Task: estimate the r2SCAN+rVV10 result for the reaction MoO2Cl2 → MoOCl2* + O* at a full inhibitor layer of butanal (bound by butanal → C4H7O* + ½ H2; 5.9 per nm²), less one molecule per cell, on clean Mo(110) (in-plane cell area 1.54 nm²) (remark: not checked against measurements; the inhibitors move aside, over an unknown barrier).
Answer: final-state energy with products adsorbed, relative to reactants at infinite separation -3.26 eV

Q: What does rev-vdW-DF2 give for cyclo[CCHCH(O)CHCHCH]* → cyclo[CCCH(O)CHCHCH]* + H* on Ru(10-15) (remark: not checked against measurements)?
A: The reaction energy at infinite separation of the adsorbed species is -0.45 eV.

Q: What does r2SCAN+rVV10 give for the reaction F* + RuO4 → RuO4F* (bound by one of its O in the place of that F) on amorphous SiO2 with 4.1 F per nm² (1.45 nm² cell) (remark: not checked against measurements; one patch of a glass that a learned potential made; the product is barely a minimum; the slab has a lower form)?
A: The final-state energy with products adsorbed, relative to reactants at infinite separation is 0.97 eV.

Q: What does optB88-vdW//rev-vdW-DF2 give for Rh(PF3)(a) → Rh(a) + PF3(a) on the (211) face of rhodium (remark: this method puts whole depositions too far uphill)?
A: The reaction energy at infinite separation of the adsorbed species is -0.06 eV.